Simulation summary

DFT-r2SCAN run on ZnNi₃N [#221] finished: calculated bandgap = 0.0 eV [experiment: band gap = 0 eV (perovskite, a metal, no gap)]
DFT-r2SCAN run on AuCo₃₅Y₁₂B₂₄ [#65] finished: calculated density = 7.60 g/cm3, decomposition energy ΔEd (compound minus competing phases) = 62 meV per atom, cohesive energy of the solid = 5.48 eV per atom, density of states at the Fermi level = 0.24 per eV per atom
DFT-r2SCAN run on Bi₄B₆O₁₅ [#15] finished: net magnetic moment μ = 0.0 μB/atom
r2SCAN+rVV10 run on BiInF6 [R-3] finished: atomic volume = 16 Å^3/atom
DFT-r2SCAN run on ZnRu₂Co [#187] (remark: the magnetic order is undecided) finished: net magnetic moment μ = 0.4 μB/atom
DFT-r2SCAN run on MoVZn₂RbO₈ [#14] finished: net magnetic moment μ = 0.0 μB/atom
r2SCAN+rVV10 run on AgAc₃S₂ (111) surface [#63] finished: work function φ = 2.4 eV
DFT-r2SCAN run on Hf2TaC2Te [P-3m1] finished: net magnetic moment μ = 0.0 μB/atom
DFT-r2SCAN run on Si₃TeO₉ (101̄1) surface [#176] (remark: may be polar) finished: γ_surf = 1.3 J m⁻²
DFT-r2SCAN run on Al₂LaN₃ [#36] finished: formation enthalpy = -1.6 eV per atom
r2SCAN+rVV10 run on GaTi₄ZrHfCsSi₉Te₂ [#6] finished: elongation of the equilibrium crystal habit = 1.05, flatness of the minimum-surface-energy crystal shape = 4.95, largest {hkl} Wulff area fraction = 72 %, Wulff-shape surface energy Σγ_hkl A_hkl/ΣA_hkl = 0.60 J m⁻², formation energy at a particle size of 5 nm = -0.560 eV per atom, equilibrium crystal shape (ECS) sphericity Ψ = 0.61
DFT-r2SCAN run on Al₄Nb₄Si₇C₁₄ [#156] finished: bulk modulus B0 = 228 GPa